Calculated properties

crystal  symmetry  method  shortfall of the RPA's cohesive energy [eV per atom]
BaI₂  Fm3̄m  derived from diffusion Monte Carlo on cohesion (with LDA's fixed nodes) and from the RPA on formation and cohesion (on r2SCAN's orbitals)  0.22
C3HBN  P-3m1  derived from diffusion Monte Carlo on cohesion (with LDA's fixed nodes) and from the RPA on formation and cohesion (on r2SCAN's orbitals)  0.43